CrTiLiNaSe₄ in P2/m, 1/1 SL
functional: GGA-PBEsol
remark: doubtful: it includes the strain energy of another functional's geometry
E_f: -1.03 eV atom⁻¹

ordered HfTa₀.₅Nb₀.₅Cr₄ in P4̄m2, 1/1 SL
functional: r²SCAN
E_f: 0.08 eV atom⁻¹